Computed values

Calculations on La3Pb7 (space group Cmmm) with PET-OMat-S (machine-learned potential) yield a cell volume per atom of 31 Å^3/atom.
Calculations on B incorporated on the C sublattice (B_C) in Nb3AlCN3 (space group Pmm2) (1-in-4 replacement) with optB88-vdW (remark: doubtful: it includes the strain energy of another functional's geometry) yield a substitutional energy of 0.7 eV.